Na4Si3B3O12Cl (P-43n) was studied in r2SCAN+rVV10, where its net spin moment equals 0.00 Bohr magnetons per atom.

Within r2SCAN+rVV10, NaTlRe2O8 (R-3) is found to have a net spin moment of 0.00 Bohr magnetons per atom.

Within optB86b-vdW, TiBr2 (P63/mmc) is found to have a net spin moment of 0.00 Bohr magnetons per atom.

Within r2SCAN, Na3HTe (P63/mmc) is found to have a net spin moment of 0.00 Bohr magnetons per atom.

Within r2SCAN, V3Ga2Al7 (Fmmm) is found to have a net spin moment of 0.00 Bohr magnetons per atom.

Within HSE06, KLiTiO3 (Cmcm) is found to have a net spin moment of 0.00 Bohr magnetons per atom.

Within r2SCAN+rVV10, K2CdSiTe4 (I-42m) is found to have a net spin moment of 0.00 Bohr magnetons per atom.

Cs3NaTe2 (Cmcm) was studied in PBEsol, where its net spin moment equals 0.00 Bohr magnetons per atom.

RaPb2Cl6 (Immm) was studied in r2SCAN+rVV10, where its net spin moment equals 0.00 Bohr magnetons per atom.

β-As2Te3 was studied in optB86b-vdW, where its net spin moment equals 0.00 Bohr magnetons per atom.

Within r2SCAN+rVV10, AgSc(SO4)2 (C2/m) is found to have a net spin moment of 0.00 Bohr magnetons per atom.

Within r2SCAN+rVV10, NaNbS2 (P63/mmc) is found to have a net spin moment of 0.00 Bohr magnetons per atom.

Within r2SCAN, AgSeS (Pmn21) is found to have a net spin moment of 0.00 Bohr magnetons per atom.

CsAgO (I4/mmm) was studied in r2SCAN+rVV10, where its net spin moment equals 0.00 Bohr magnetons per atom.

NiBi6I (C2/m) was studied in r2SCAN+rVV10, where its net spin moment equals 0.00 Bohr magnetons per atom.

pyrite-type NiP2 was studied in PBEsol, where its net spin moment equals 0.00 Bohr magnetons per atom.

NbSe2IBr (Cm) was studied in r2SCAN+rVV10, where its net spin moment equals 0.00 Bohr magnetons per atom.

Within r2SCAN, DySc(BO3)2 (C2) (remark: 4f moments left out) is found to have a net spin moment of 0.00 Bohr magnetons per atom.

RaAsS3 (R-3m) was studied in r2SCAN+rVV10, where its net spin moment equals 0.00 Bohr magnetons per atom.

Within r2SCAN, Ra2CuCd (R3m) is found to have a net spin moment of 0.00 Bohr magnetons per atom.

Within r2SCAN+rVV10, K2GaNbS4 (I-42m) is found to have a net spin moment of 0.00 Bohr magnetons per atom.

Within HSE06+D3, HfZrSe6 (Pm) is found to have a net spin moment of 0.00 Bohr magnetons per atom.

Within r2SCAN+rVV10, ZrGa2 (Cmmm) is found to have a net spin moment of 0.00 Bohr magnetons per atom.

Within PBEsol, Li2SrCu2As2 (R-3m) is found to have a net spin moment of 0.00 Bohr magnetons per atom.